First-principles data

At the DFT-r2SCAN level, MnRhIr2 [I-4m2] shows a mean Bader basin volume (Mn) of 9.3 Å³, a mean Bader basin volume (Rh) of 14.0 Å³ and a mean Bader basin volume (Ir) of 16.1 Å³.

According to r²SCAN+U, Na2Mn(SO4)2 [C2/c] has a mean Bader basin volume (Na) of 8.7 Å³, a mean Bader basin volume (Mn) of 10.4 Å³, a mean Bader basin volume (S) of 3.4 Å³ and a mean Bader basin volume (O) of 15.5 Å³.

According to DFT-r2SCAN, TaWMo [I4mm] has a mean Bader basin volume (Ta) of 14.9 Å³, a mean Bader basin volume (W) of 17.9 Å³ and a mean Bader basin volume (Mo) of 16.3 Å³.

At the DFT-r2SCAN level, Mg7Ag2In [P3m1] shows a mean Bader basin volume (Mg) of 9.1 Å³, a mean Bader basin volume (Ag) of 52.8 Å³ and a mean Bader basin volume (In) of 54.9 Å³.

At the DFT-r2SCAN level, CaRuZn3 [Cmcm] shows a mean Bader basin volume (Ca) of 14.0 Å³, a mean Bader basin volume (Ru) of 20.8 Å³ and a mean Bader basin volume (Zn) of 17.8 Å³.

According to DFT-r2SCAN, LaYAuGa [F-43m] has a mean Bader basin volume (La) of 22.8 Å³, a mean Bader basin volume (Y) of 17.4 Å³, a mean Bader basin volume (Au) of 31.7 Å³ and a mean Bader basin volume (Ga) of 29.4 Å³.

According to DFT-r2SCAN, NaCr5Se8 [C2/m] has a mean Bader basin volume (Na) of 12.7 Å³, a mean Bader basin volume (Cr) of 10.7 Å³ and a mean Bader basin volume (Se) of 29.4 Å³.

At the DFT-r2SCAN level, Li2CaHgCl6 [R3] shows a mean Bader basin volume (Li) of 3.8 Å³, a mean Bader basin volume (Ca) of 13.4 Å³, a mean Bader basin volume (Hg) of 20.5 Å³ and a mean Bader basin volume (Cl) of 30.9 Å³.